Computed values

Within r2SCAN+rVV10, the band of the symmetric Si-H stretch of SiH2 bonded to C and Si (one mode per cell) at the reacting site before the step SiH2CH3* → SiH* + CH4(g) (at two bonded surface atoms (Si-SiH2CH3 and Si-H)) on H/Si(110) (H-capped everywhere but the reacting site) (A_cell = 1.3 nm²) is found to have a harmonic frequency of 2199 cm⁻¹, a fundamental frequency in the Morse oscillator model of 2121 cm⁻¹ and a harmonic frequency of the deuterated isotopologue (D replacing H) of 1573 cm⁻¹.
The band of the rock of SiH3 bonded to O (2 modes per cell) at the reacting site before the step O-H* + O-SiH3* → (O)2SiH2* + H2 (earlier: SiH3(NiPr2) binds at O-H and loses NiPr2 as HNiPr2) on OH-terminated amorphous SiO2 (4.1 OH nm⁻²) (A_cell = 1.5 nm²) was studied in r2SCAN+rVV10 (remark: such values missed their lab check in r2SCAN+rVV10; one small patch, and a learned potential made the glass; less sure, as it couples to atoms that were held), where its mean harmonic wavenumber weighted by IR intensity equals 741 cm⁻¹ and its harmonic frequency of the deuterated isotopologue (D replacing H) equals 557 cm⁻¹.